Computed values

Formula	Space group	System	Method	Remark	Isotropic hyperfine parameter a(⁶⁹Ga) [MHz]	b(⁶⁹Ga) (axial hf term, A∥ = a + 2b) [MHz]
wurtzite GaN	P63mc	Ca on Ga's site next to P on N's site, charge 0, spin 1/2, about C3v symmetry, nucleus: Ga with 3 N at 1.91 to 1.95 Å and 1 P at 2.23 Å, 2.23 Å from the atom with the most spin, mean of 3 alike	DD-PBE0 on HSE06 geometries	the isotropic part lacks core polarization	-51.8	1.54
beta-Ga2O3	C2/m	Mg on Ga's site next to Zn on Ga's site, charge -1, spin 1/2, on the Ga site with 4 O at a mean 1.84 Å and the Ga site with 6 O at a mean 2.00 Å, about C1 symmetry, nucleus: Ga with 4 O at 1.83 to 1.86 Å, 3.3 Å from the atom with the most spin	HSE06	the isotropic part lacks core polarization	-15.4	0.50